r2SCAN+rVV10 gives the band of the Si-O stretch of O bonded to C and Si (mixed with the motion of the slab's own bonds; O-C stretch of CH3 bonded to O; 8 modes per cell) on OCH3-terminated α-cristobalite SiO2(101) (4.9 OCH3/nm²) (1.6 nm² cell) a mean length of the stretching bonds of 1.619 Å and a Cartesian force constant between the bond's two atoms (along the bond) of 26.8 eV/Å².
GGA-PBEsol predicts that the band of the O-H stretch of hydrogen-bonded OH bonded to Si (one mode per cell) at the reacting site after the step O-H* + Hf(NEtMe)4 → O-Hf(NEtMe)3* + HNEtMe on Si(100)-(2×1), with one OH and one H on each dimer, and every OH on the same side of the row (1.2 nm² cell) (remark: the product may have lower forms) has a mean length of the stretching bonds of 1.022 Å.